Simulation summary

Task: estimate the r2SCAN with HSE06 band edges result for interstitial P in HfZrO4 [Cmmm] (remark: a lower state may be missing; a charge may not be stable).
Answer: ZPL for capture of a valence-band hole (initial charge state -4) 4.61 eV, reorganisation energy λ for hole capture by a centre of charge -4 0.68 eV, mean energy of the phonons coupled to hole capture by a centre of charge -4 64 meV, lower bound on the Huang–Rhys factor S for hole capture in charge state -4 10.7, classical nonradiative hole-trapping barrier (defect charge -4 before capture) 5.71 eV and luminescence band width at 300 K for capture of a hole by the defect with charge -4 0.53 eV

Q: What does r2SCAN with HSE06 band edges give for Ag at an interstitial site in anatase titanium(IV) oxide (remark: a lower state may be missing)?
A: The zero-phonon line energy E_ZPL for capture of an electron by the defect with charge +3 is 1.95 eV, the relaxation energy for electron capture in charge state +3 is 1.02 eV, the ⟨ħω⟩ (e⁻ capture, initial q = +3) is 69 meV, the lower bound on the electron–phonon coupling strength (Huang–Rhys S) for electron capture at defect charge +3 is 14.8, the classical barrier for nonradiative electron capture in the +3 charge state is 0.21 eV and the spectral width of the emission at T = 300 K (e⁻ capture, initial q = +3) is 0.67 eV.

Task: estimate the HSE06 hybrid DFT result for In on C's site in C [Fd-3m] (remark: not converged with the cell's size; not checked against measurements).
Answer: zero-phonon line energy E_ZPL for capture of an electron by the defect with charge 0 3.72 eV, relaxation energy for electron capture in charge state 0 0.15 eV, ⟨ħω⟩ (e⁻ capture, initial q = 0) 137 meV, lower bound on the electron–phonon coupling strength (Huang–Rhys S) for electron capture at defect charge 0 1.1, classical barrier for nonradiative electron capture in the 0 charge state 21.27 eV and luminescence band maximum for radiative capture of an electron by the defect with charge 0 3.57 eV

Task: estimate the r2SCAN with HSE06 band edges result for Cr on the Ge site in alpha-quartz germanium oxide [P3121, trigonal] (remark: this method missed its lab check on levels).
Answer: zero-phonon line energy E_ZPL for capture of an electron by the defect with charge +1 2.90 eV, relaxation energy for electron capture in charge state +1 1.04 eV, ⟨ħω⟩ (e⁻ capture, initial q = +1) 101 meV, lower bound on the electron–phonon coupling strength (Huang–Rhys S) for electron capture at defect charge +1 10.2, classical barrier for nonradiative electron capture in the +1 charge state 0.84 eV and spectral width of the emission at T = 300 K (e⁻ capture, initial q = +1) 0.78 eV

Task: estimate the HSE06 hybrid DFT result for interstitial H in BN [F-43m] (remark: a charge may not be stable; not checked against measurements).
Answer: ZPL for capture of a valence-band hole (initial charge state 0) 3.92 eV, reorganisation energy λ for hole capture by a centre of charge 0 0.71 eV, mean energy of the phonons coupled to hole capture by a centre of charge 0 238 meV, classical nonradiative hole-trapping barrier (defect charge 0 before capture) 3.64 eV, luminescence peak if a centre of charge 0 captures a hole radiatively 3.21 eV and luminescence band width at 300 K for capture of a hole by the defect with charge 0 0.97 eV

Task: estimate the DD-RSH-CAM result for Pd at an interstitial site in 4H-carborundum (remark: a lower state may be missing; this method missed its lab check on levels).
Answer: zero-phonon line energy E_ZPL for capture of an electron by the defect with charge +1 2.28 eV, relaxation energy for electron capture in charge state +1 0.45 eV, ⟨ħω⟩ (e⁻ capture, initial q = +1) 73 meV, lower bound on the electron–phonon coupling strength (Huang–Rhys S) for electron capture at defect charge +1 6.1, classical barrier for nonradiative electron capture in the +1 charge state 1.89 eV and luminescence band maximum for radiative capture of an electron by the defect with charge +1 1.84 eV

Task: estimate the DD-RSH-CAM result for N on the O site in rutile tin(IV) oxide [P42/mnm, tetragonal] (remark: this method missed its lab check on levels).
Answer: ZPL for capture of a valence-band hole (initial charge state -1) 3.68 eV, reorganisation energy λ for hole capture by a centre of charge -1 1.05 eV, mean energy of the phonons coupled to hole capture by a centre of charge -1 59 meV, lower bound on the Huang–Rhys factor S for hole capture in charge state -1 17.9, classical nonradiative hole-trapping barrier (defect charge -1 before capture) 1.64 eV and luminescence peak if a centre of charge -1 captures a hole radiatively 2.63 eV

Task: estimate the r2SCAN with HSE06 band edges + a polaron self-interaction correction result for Sr on Hf's site in monoclinic HfO2 [P21/c].
Answer: zero-phonon line energy E_ZPL for capture of an electron by the defect with charge -1 4.30 eV, relaxation energy for electron capture in charge state -1 1.33 eV, ⟨ħω⟩ (e⁻ capture, initial q = -1) 64 meV, lower bound on the electron–phonon coupling strength (Huang–Rhys S) for electron capture at defect charge -1 20.6, classical barrier for nonradiative electron capture in the -1 charge state 1.66 eV and spectral width of the emission at T = 300 K (e⁻ capture, initial q = -1) 0.75 eV